Computed values

GeSiC (I-4m2), +3% biaxial strain parallel to (001) by GFN1-xTB (tight binding) → theoretical smallest direct gap 0.716 eV
LuTaN$_2$O (P2$_1$/c), with the lattice vectors of LaTaN$_2$O by HSE → theoretical smallest direct gap 2.952 eV
2H-WSe$_2$ (P6$_3$/mmc), sheared by +1.12% between the [11-20] and [1-100] axes by r2SCAN+rVV10 → average nearest-neighbor distance ⟨d$_{NN}$⟩ 2.530 angstrom, minimum first-shell coordination distance d$_{min}$ of Se 2.530 angstrom, longest Se–neighbour distance in the first coordination sphere 2.539 angstrom
SnHg$_3$S$_4$ (tin mercury sulfide) (P-43m), +1% biaxial strain parallel to (001) by r²SCAN → conduction-band effective mass 0.31 m0